cadmium lead sulfide (CdPbS2) (P4/mmm, tetragonal) was studied in optB88-vdW (remark: doubtful: it includes the strain energy of another functional's geometry), where its energy of mixing from PbS and CdS in the Fm-3m structure equals 64.91 meV/atom.